First-principles data

Zr₃S₂Se₄ (P3̄m1), constrained to the Pt₃S₂Se₄ lattice by HSE06+D3(BJ) (remark: doubtful: it relaxed to a cell whose proportions differ from the given one's by over 8%; without LO-TO splitting) → maximum zone-center phonon frequency (no LO-TO splitting) 383 1/cm
NaLi2MoF6 (R-3), -3% uniaxial strain along [0001] by r2SCAN meta-GGA → average volume per atom 11.8 A^3/atom